First-principles data

Compound; Space group; Case; Functional; Remark; Largest spin moment on one atom [μB]
RbMgCrBr6; -; slab cut parallel to the (11-20) plane, approx. thickness 10 Å, Cl instead of the outermost Br; DFT (PBEsol); -; 2.863
RbB2NbO6; Pmn21, No. 31; Mo incorporated on the Nb sublattice (MoNb), sublattice concentration 1/4; DFT (PBEsol); doubtful: two programs disagree under PBEsol; 0.793
cubic CaSiO3 perovskite; -; Co incorporated on the Ca sublattice (CoCa), 25% Co doping; DFT (PBEsol); doubtful: the cell's symmetry or starting geometry may have kept it from a lower structure; 2.627
triclinic CuWO4; P-1; Nb substituting for W, 1 in 4; DFT (r2SCAN); not the ground state; 0.691
VAlO3; P21/m; (010) surface, 12.2 Å film; DFT (PBEsol); "not the ground state; doubtful: the cell isn't fully relaxed"; 1.461
VSiO3(001) surface; C2/c, No. 15; 7.4 Å thick; hybrid DFT (HSE06); not the ground state; 2.336
CdCo2F6; P-31m, No. 162; -; DFT (PBEsol); -; 2.619
Mn3Se4Te2; P3m1, No. 156; neutral Se-site vacancy (VSe) (site 1 of 4), supercell of 36 atoms; HISS; -; 4.212